Calculated properties

We ran HSE06-D3(BJ) on r²SCAN+rVV10 geometries on 3L-WSe2 with the stacking sequence AbA CaC AcA (sites lettered from the bottom, anions in capitals) (remark: not checked against measurements) and found that its electrostatic potential step (vacuum above minus below) is 44.7 mV and its out-of-plane 2D polarization (positive upward) is 0.396 pC/m. When the AbBcA BaCcB structure of bilayer α-In2Se3 with octahedral sides in and tetrahedral sides out (under a vertical pressure of 2 GPa, sites lettered from the bottom, anions in capitals) is calculated with HSE06-D3(BJ) on r²SCAN+rVV10 geometries (remark: not checked against measurements; a layer's own planes slip at some shifts, so it may keep its form only by symmetry), the electrostatic potential step (vacuum above minus below) is 28.3 mV. When a bilayer of MoSSe (S-Mo-Se from the bottom) on MoSe2 midway between AbA BcB and AbA CaC stacking (sites lettered from the bottom, anions in capitals, strained to a common lattice) is calculated with HSE06-D3(BJ) on r²SCAN+rVV10 geometries (remark: not checked against measurements), the electrostatic potential step (vacuum above minus below) is 713.0 mV. When a bilayer of GaSe-type In2SSe (Se-In-In-S from the bottom) on InSe in AbbA AbbA stacking (sites lettered from the bottom, anions in capitals, strained to a common lattice) is calculated with rev-vdW-DF2 (remark: not checked against measurements), the electrostatic potential step (vacuum above minus below) is -232.5 mV. When the polar AbA BcB configuration of parallel bilayer WS2 (at +4% biaxial strain, sites lettered from the bottom, anions in capitals) is calculated with HSE06-D3(BJ) on r²SCAN+rVV10 geometries (remark: not checked against measurements), the electrostatic potential step (vacuum above minus below) is -59.0 mV. When the polar AbA BcB configuration of parallel bilayer MoS2 (under a vertical pressure of 0.5 GPa, sites lettered from the bottom, anions in capitals) is calculated with HSE06-D3(BJ) on r²SCAN+rVV10 geometries (remark: not checked against measurements), the electrostatic potential step (vacuum above minus below) is -57.1 mV. We ran optB86b-vdW on an antiparallel bilayer of H-WTe2 on H-MoTe2 in AbA AcA stacking (sites lettered from the bottom, anions in capitals, strained to a common lattice) (remark: not checked against measurements) and found that its electrostatic potential step (vacuum above minus below) is 20.8 mV. We ran HSE06-D3(BJ) on r²SCAN+rVV10 geometries on a bilayer of WSSe (S-W-Se from the bottom) on MoSe2 midway between AbA BcB and AbA CaC stacking (sites lettered from the bottom, anions in capitals, strained to a common lattice) (remark: not checked against measurements) and found that its electrostatic potential step (vacuum above minus below) is 713.3 mV.